Task: estimate the r²SCAN result for interstitial O near the interface of amorphous HfO2 on amorphous In2O3 (0.3 Å into the amorphous HfO2 from interface 2, bonded to 1 Hf + 2 O at charge +2, bonded to 3 Hf at charge -2) (remark: one site in one model; the glass itself may hold the carrier; includes a wider rearrangement of the stack; its depth differs with its charge; the same calculation in HSE06 missed its lab check).
Answer: 0/-2 CTL referenced to the VBM of amorphous In2O3 1.08 eV